r2SCAN run on Sn6CuLa2 [#38] finished: density = 7.17 g/cm³, energy above competing phases = -7 meV/atom, cohesive energy = 3.98 eV/atom, states at Fermi level = 0.23 per eV per atom
r2SCAN run on Na4O6 [#161] finished: density = 2.65 g/cm³, energy above competing phases = 6 meV/atom, cohesive energy = 3.12 eV/atom
r2SCAN run on Cr3GaS6 [#156] finished: density = 3.76 g/cm³, energy above competing phases = 5 meV/atom, cohesive energy = 4.09 eV/atom, states at Fermi level = 0.06 per eV per atom
r2SCAN+rVV10 run on Ba2GeSe [#63] finished: density = 5.07 g/cm³, energy above competing phases = 39 meV/atom, cohesive energy = 4.33 eV/atom, states at Fermi level = 0.21 per eV per atom
r2SCAN run on Ga4Co3Fe [#229] finished: density = 8.90 g/cm³, energy above competing phases = 92 meV/atom, cohesive energy = 3.90 eV/atom, states at Fermi level = 0.34 per eV per atom
r2SCAN+U run on Ti2AlO5 [#36] finished: density = 3.83 g/cm³, energy above competing phases = 28 meV/atom
r2SCAN run on GaAg2BO4 [#82] finished: density = 6.65 g/cm³, energy above competing phases = 77 meV/atom, cohesive energy = 4.74 eV/atom
r2SCAN+rVV10 run on AlCdSbTe [#160] finished: density = 4.96 g/cm³, cohesive energy = 2.77 eV/atom, states at Fermi level = 0.141 per eV per atom